First-principles data

[DD-PBE0 on HSE06 geometries] 4H-SiC in P63mc, Cl on C's site next to a vacancy of Si, 4H polytype, charge +2, spin 3/2, on the hexagonal site of Si and the quasi-cubic site of C, about Cs symmetry, nucleus: C with 4 Si at 1.88 to 1.89 Å, 2.91 Å from the atom with the most spin, mean of 4 alike (remark: a state with opposed spins is lower; the ground state is unsure): isotropic ¹³C hyperfine coupling a = 5.87 MHz, axial ¹³C hyperfine coupling b (A∥ = a + 2b) = 1.71 MHz, net spin on the atom (in its Voronoi cell) = 0.046 electrons